Calculated properties

| compound | space group | system | theory | remark | result |
|---|---|---|---|---|---|
| Al3Ir | P63/mmc | free-standing 0.98 nm diameter [0001] nanowire, 38 atoms per repeat, as Al28Ir10, 300 K, current along the wire | PBEsol + non-self-consistent spin-orbit coupling on rescaled r2SCAN geometries | not checked against measurements; partly reconstructed from the ideal cut; run without spin, though it may be magnetic | ballistic conductance 4.16 G₀; specific ballistic conductance G_b/A 0.430 ×10¹⁵ S/m²; ballistic conductance per unit area relative to bulk 1.14; (σ/τ)/(σ/τ)_bulk at equal constant τ 0.627 |
| a-HfO2 with each replaced O exchanged for 2 Br, 2.5 per nm², starting from the bare surface | - | recoil ejection of HfBr from the surface, E_kick = 20.29 eV away from the surface along its normal, on HfBr as a whole incl. bridging ligands, single run, 3 Hf-O, 3 Hf-Br and 1 Br-Hf anchoring bonds, Hf 1.62 Å below the topmost atom, 1.19 nm² cell, 0 K, fragment tracked as kicked atoms with attached ligands, dissociated ones removed | r2SCAN molecular dynamics | a learned potential made the glass | backward pull on the departing fragment at 14.57 fs 6.43 eV/Å; backward pull on the departing fragment at 29.11 fs 6.89 eV/Å; backward pull on the departing fragment at 44.16 fs 5.17 eV/Å; backward pull on the departing fragment at 62.25 fs 3.64 eV/Å; backward pull on the departing fragment at 80.79 fs 4.05 eV/Å; backward pull on the departing fragment at 104.98 fs 4.60 eV/Å |
| an N vacancy near the interface of SiO2 on GaN(1-100) | - | 0.5 Å into the GaN from interface 1, at a site bonded to 3 Ga + 1 Si | DFT (r2SCAN) | one site in one model; includes a wider rearrangement of the stack; the carrier is trapped on other atoms nearby; the same calculation in HSE06 missed its lab check | E_t − E_v (+1/0), GaN 2.26 eV |
| amorphous In-Ga-Zn-O (In:Ga:Zn = 1:4:1) | - | O atom (neighbours Ga at 1.78 Å (which has 3 O), Ga at 1.88 Å (5 O), Zn at 1.93 Å (5 O); 2.77 Å from the defect) at an O vacancy holding one H (charge -1; as H on metal; the missing O was bonded to 3 Ga; nearest metals Ga at 1.6 Å, Ga at 1.7 Å, Ga at 2.1 Å, Ga at 3.4 Å and Ga at 3.5 Å) | LAK on r2SCAN geometries | such values missed their lab check; a learned potential made the glass; metals trap two of the electrons, and in HSE06 such forms are almost never as stable as charge +1 | ¹⁷O quadrupole coupling constant (C_Q) 4.42 MHz; EFG asymmetry parameter η 0.70 |